Computed values

r2SCAN run on Sc2SbS (R-3m) finished: average DOS within approximately ±0.2 eV of the Fermi level = 0.460 states/eV per atom, Fermi-surface average of vF = 4.779 10⁵ m/s, GH = 52.92 GPa, VRH-averaged elastic modulus E = 131.0 GPa, elastic constant C11 = 142.5 GPa, elastic constant C12 = 39.68 GPa